r2SCAN run on Ni2AuCu intermetallic [P4mm, No. 99], (110)-oriented surface, thickness t = 7.7 Å finished: work function = 4.88 eV
HISS run on Cd2SSe4Zn3 [C2, No. 5] finished: mean electron mass = 0.15 electron masses